First-principles data

Crystal; Space group; Case; Theory; Frequency of the lowest Γ-point optical mode (negative values denote imaginary frequencies) [cm^-1]
half-Heusler MgPtSb; -; -; GGA-PBEsol; 137.7
Ge2Si; I-4m2; -1% biaxial strain in the (110) plane; GGA-PBEsol; 76.58
Ca2Ge; Fm-3m; +4.5% biaxial strain in the (001) plane, other dimensions held; GGA-PBE; 125.5
WGe2; I4/mmm, No. 139; external pressure of 3 GPa; GGA-PBE; 167.9